Computed values

Calculations on a Zn atom (bonded to 4 O; 3.54 Å from the defect) at an O vacancy holding two H (charge 0; as two H on metals; the missing O was bonded to 2 In, 1 Ga and 1 Zn; nearest metals Ga at 1.7 Å, Zn at 2.1 Å, In at 2.5 Å, In at 2.8 Å and Ga at 2.9 Å) in low-density a-InGaZnO4 (ρ = 5.53 g/cm³) with LAK on r²SCAN geometries (remark: such values missed their lab check; a learned potential made the glass) yield a quadrupole coupling C_Q of ⁶⁷Zn of 32.9 MHz.